Simulation summary

LiAuCl₂ in R3̄m was studied in PBE, where its volume equals 20.0 Å³/atom. Co₄NiRuCu₂ in P2/m was studied in PBEsol, where its volume equals 11.1 Å³/atom. ordered Ba₀.₇₅Sr₀.₂₅Te in Pm3̄m (ε = +2% along [110], all other strain components zero) was studied in LDA, where its mean electron mass equals 0.29 m_e. Ag₂GaAlO₄ in P6̄m2 ((101̄0) biaxial strain, ε = -1.6%) was studied in PBE, where its calculated band gap equals 1.00 eV. B6P in R-3m (at 4.5 GPa) was studied in PBE, where its volume equals 8.6 Å³/atom. RuCoNiSi₆ in Imm2 was studied in PBEsol (remark: doubtful: it includes the strain energy of another functional's geometry), where its energy of formation equals -0.45 eV/atom. Within rev-vdW-DF2, Sr (strontium) in C2/m is found to have an energy relative to the fcc structure of 5.46 meV/atom, a Poisson's ratio (Hill average) of 0.255, a longitudinal speed of sound in a polycrystal of 2.800 km/s, a transverse speed of sound in a polycrystal of 1.607 km/s and an elastic Debye temperature of 139.6 K. In the lab, Sr (Fm-3m) shows a Poisson's ratio of 0.284 and a longitudinal speed of sound of 2780 m/s (293 K). In the lab, Sr (fcc, Fm-3m) shows a transverse speed of sound of 1530 m/s (298 K) and a Debye temperature of 148 K. Within PBEsol, In2GaBP4 in Pm (remark: doubtful: the gap is so narrow that the bands may be inverted) is found to have a mean electron mass of 0.22 m_e. NaCuO in I4/mmm was studied in PBEsol, where its hole mass (harmonic mean over directions) equals 3.436 m_e. Within GLLB-SC, W₃MoSe₆Te₂ in P3m1 ((0001) biaxial strain, ε = +1.5%) is found to have a mean electron mass of 0.68 m_e. Within LDA, Fe2RhCoAl4 in P4/mmm (remark: doubtful) is found to have a density of states within about 0.2 eV of the Fermi level of 0.721 states/eV per atom. Within PBEsol, Hf₅ZrN₆ in P2/m (+1% [010] uniaxial strain) is found to have a volume of 11.5 Å³/atom.